Simulation summary

K2Mg2Si2O7 in P-31m, no. 162 by r²SCAN -> electric field gradient (EFG) Vzz at potassium nuclei -5.01 ×10²¹ V/m², quadrupole asymmetry parameter for potassium 0.00, magnitude of the K quadrupole coupling constant 7.30 MHz, highest K NQR frequency 3.65 MHz, electric field gradient (EFG) Vzz at magnesium nuclei 0.081 ×10²¹ V/m², quadrupole asymmetry parameter for magnesium 0.00